DFT results

According to r2SCAN with HSE06 band edges, Nb_{Y} in rhombohedral YOF (using elemental reference phases for the atomic chemical potentials) (remark: not checked against measurements) has a formation energy with Fermi level in mid gap of 3.60 eV and a most stable charge with Fermi level in mid gap of 2 e.
According to DFT-HSE06, an O vacancy near the interface of HfO2/SiO2 on Si(001) (model 2) (in amorphous SiO₂, 0.8 Å from interface 1, where the upper (001) face of Si meets SiO₂) (remark: one site in one model; one charge is only metastable; this method missed its lab check) has a transition level above valence band of Si (+2/0) of -1.40 eV.